Q: What does RPBE//rev-vdW-DF2 give for CH3CH(CH3)CHC(CH3)CH3 adsorbed on Ru(10-11) (remark: the same calculation in rev-vdW-DF2 missed its lab check)?
A: The adsorption energy (negative if bound) is 0.37 eV and the formation energy (against CH4(g) and H2(g)) is 6.35 eV.